Calculated properties

We ran DFT-PBEsol on stannite-type CuZn$_{2}$InS$_{4}$ (100) (5.4 Å film) and found that its work function is 5.62 eV.
We ran DFT-PBEsol on the (11-20) surface of GaAl5 (P-6m2) (8.5 Å film) and found that its work function is 4.06 eV.
When ZrMnGe$_{2}$ (100) (P4/nmm) (11.2 Å film) is calculated with DFT-PBEsol, the work function is 4.34 eV.
We ran DFT (LDA) on V$_{2}$WSi$_{2}$ (100) (P4/mbm) (16.1 Å film) and found that its work function is 4.64 eV.
We ran DFT-PBEsol on Ca$_{3}$Ga$_{4}$Al$_{2}$ (010) (C2/m) (8.8 Å film) and found that its work function is 3.90 eV.
When the (11-20) surface of ZrNbRuC (P-6m2) (6.2 Å film) is calculated with EV93, the work function is 3.02 eV.
We ran DFT-r2SCAN on a thin film exposing the (110) face of Y$_{4}$RuCu$_{3}$ (about 7 Å thick, with Mn for the outermost Cu) and found that its work function is 3.85 eV.
We ran DFT-r2SCAN on a thin film exposing the (110) face of La$_{5}$ScZn$_{4}$ (about 8 Å thick, with Cd for the outermost Zn) and found that its work function is 3.40 eV.
When BaRh$_{2}$GaAs (100) (I4mm) (6.3 Å film) is calculated with MVS, the work function is 3.67 eV.
We ran DFT-r2SCAN on Pd$_{2}$AgSb (110) (Fm$\bar{3}$m) (9.1 Å film) and found that its work function is 4.58 eV.
We ran BEEF-vdW on K$_{2}$IrO$_{4}$ (001) (C2/m) (17.4 Å film) (remark: doubtful: the run may have ended in a false, metastable or unconverged electronic or spin state) and found that its work function is 3.26 eV.
When a (110) film of Y3Zn2Ga (about 8 Å thick, with In for the outermost Ga) is calculated with DFT (LDA), the work function is 3.93 eV.
When Mo$_{2}$C (010) (Pnnm) (7.8 Å film) is calculated with HISS+SOC, the work function is 3.64 eV. As measured, Mo2C (phase not stated) has a work function of 4.74 eV.
When a thin film exposing the (11$\bar{2}$0) face of LaCrAs$_{2}$ (about 8 Å thick (on the ordered crystal's own axes), with Y for the outermost La) is calculated with HSEsol, the work function is 3.84 eV.
When the (10-10) surface of Nb4V2C3 (P31m) (4.6 Å film) is calculated with DFT-HSE06, the work function is 3.32 eV.
We ran DFT-PBEsol on the (10-11) surface of TbB2 (P6/mmm) (9.0 Å film) and found that its work function is 3.18 eV.